With WC, we obtain for Cd2Zn3O5 in I-4m2 (remark: doubtful: the gap is so narrow that the bands may be crossed or inverted) a calculated direct band gap of 0.137 eV. When Cd0.4Zn0.6O (alloy, wurtzite, P63mc) is measured, the optical gap is 2.95 eV (direct, electrodeposited polycrystalline film, optical transmission).

Calculations on Ti3ReNi2 in #123 with r2SCAN meta-GGA yield a length of lattice vector a of 3.091 angstrom, a unit-cell edge length c of 8.769 angstrom, a ρ_calc of 8.861 g/cm³ and a mean nearest-neighbour distance of 2.612 angstrom.

Calculations on TiTaMnNi in #216 (-1% biaxial strain in the (001) plane) with DFT (PBEsol) yield a density of states N(E) averaged over approximately EF ± 0.2 eV of 1.076 states/eV per atom, a Fermi-surface average of vF of 2.874 10⁵ m/s, a strain energy per atom of 1.599 meV per atom and an avg. in-plane stress (+ = tension) of -1.996 GPa.

With r2SCAN meta-GGA, we obtain for Ti2TaAl3 in #10 a density of states N(E) averaged over approximately EF ± 0.2 eV of 0.609 states/eV per atom, a Drude plasma energy ħω_p averaged over directions of 4.797 eV and a ρ0λ averaged over transport directions of 10.58 10⁻¹⁶ Ω m².